DFT results

At the HISS level, a (010)-oriented AuNaSe₂ surface [P2₁/c, #14] (16.7 Å film) shows a calculated energy gap of 1.01 eV.
According to PET-OMat-S (machine-learned potential), AcLaS₄ [Cm, #8] has a heat of formation of -1.85 eV atom⁻¹.
At the vdW-DF-C09 level, a (100)-oriented AsCu₂NiS₄ surface [I4̄2m, #121] (5.2 Å film) shows a work function of 5.10 eV.
According to r²SCAN, a (100)-oriented In₂SSe surface [Pmn2₁, #31] (10.1 Å film) has a calculated minimum direct band gap of 1.496 eV.
According to SCAN, Na on the Mg site in LiNbO3-type MgO₃Ti (1 in 8) has a net spin magnetic moment per cell of 1 μB and a highest spin magnetic moment among all atomic sites of 0.121 μB.
According to r2SCAN+SOC, a (010)-oriented NbPRu surface [Pnma, #62] (5.6 Å film) has a work function of 4.40 eV.
According to GW (G₀W₀@r2SCAN), Cr2Si2O7 [C2/m] (remark: not the ground state) has a calculated largest eigenvalue gap in the neighborhood of the Fermi level of 4.134 eV and a calculated energy of the lowest unoccupied state relative to the highest occupied state of 4.134 eV.
According to r²SCAN, a (100)-oriented EuSn₂Zn₂ surface [P4/nmm, #129] (6.8 Å film) has a magnetic moment per atom of 1.39 Bohr magnetons per atom.
According to r²SCAN, neutral antisite Ni on the Pt sublattice in NiPtW₆ [P4/mmm, #123] (32-atom cell) has an electronic density of states near the Fermi level (within about 0.4 eV) of 0.779 states/eV per atom.
At the PBEsol+DMFT level, Co₅Mn₃Ni₂ [P4mm, #99] (remark: not the ground state) shows a largest local d moment surviving at long times in the paramagnet of 2.220 μB and a largest unscreened (instantaneous) d-shell local moment of 2.827 μB.
At the r2SCAN+D4 level, Au₂Mg₃Zn₂ [Cmmm, #65] (remark: doubtful) shows an electronic density of states near the Fermi level (within about 0.4 eV) of 0.250 states/eV per atom.
According to PBEsol, a (101)-oriented PdPt₄Zn₅ surface [P4/mmm, #123] (11.2 Å film) has an electronic density of states near the Fermi level (within about 0.2 eV) of 0.293 states/eV per atom.
According to PBEsol, Pt on the Ni site in NNi₃ [P6₃22, #182] (1 in 18) has an electronic density of states near the Fermi level (within about 0.4 eV) of 0.695 states/eV per atom.
According to WC, a (001)-oriented MoRu₆ surface [C2/m, #12] (11.9 Å film) (remark: doubtful: it includes the strain energy of another functional's geometry) has an E_surf of 3.30 J/m².
At the PET-OMat-S (machine-learned potential) level, C₄Nb₃TaTi [Cm, #8] shows a bulk modulus of 233 GPa.
According to HSEsol, a (112̄0)-oriented GaLaNi surface [P6₃/mmc, #194] (8.5 Å film) (remark: doubtful: it includes the strain energy of another functional's geometry) has an E_surf of 1.24 J/m².